Computed values

low-cristobalite SiO₂(101) (single-silanol coverage: 4.9 nm⁻²), band of the Si-O stretch of O bonded to Si and W (mixed with the W-O stretch of O bonded to Si and W; one mode per cell) at the reacting site after the step O-SiMe3* + WF6 → O-WF5* + SiMe3F (earlier: SiMe3(NMe2) binds at O-H and loses NMe2 as HNMe2), cell covering 1.6 square nanometres | PBEsol (remark: not checked against measurements; the product may have lower forms; rough, from few k-points) | I_IR per cell (in-plane, x + y): 29 km/mol